CuNiAlB2 (Cmmm, no. 65), 2 + 2 superlattice
functional: r2SCAN-L
remark: doubtful: it includes the strain energy of another functional's geometry
formation enthalpy: 0.0 eV atom⁻¹

K2AlInSb2 (Cm, no. 8), 3 + 3 superlattice
functional: HSE06
V/N: 35 A^3/atom

CoNi3Al2 (Cm, no. 8)
functional: PET-OMat-S (machine-learned potential)
G_VRH: 70.24 GPa
VRH Young's modulus: 184.0 GPa
Poisson's ratio (Hill): 0.310
longitudinal acoustic velocity (polycrystalline average): 6.099 km/s
polycrystalline shear wave velocity: 3.201 km/s
Debye characteristic temperature from elastic data: 469.9 K

MnSnNi6 (P4/mmm, no. 123), 1 + 1 superlattice
functional: PBEsol+SOC
magnetic moment per atom: 0.6 Bohr magnetons per atom

BaSiGe (P2/c, no. 13), 2 + 2 superlattice
functional: r2SCAN
electronic density of states near the Fermi level (within about 0.4 eV): 0.209 states/eV per atom

VIr2 (C2/m, no. 12)
functional: HSE06
V/N: 14 A^3/atom

ordered Ti3Te0.5S0.5 (Amm2, no. 38), 1 + 1 superlattice
functional: LDA
electronic density of states near the Fermi level (within about 0.4 eV): 0.965 states/eV per atom

NbMoS4 (R3m, no. 160), 2 + 2 superlattice
functional: rev-vdW-DF2
computed band gap: 0.0 eV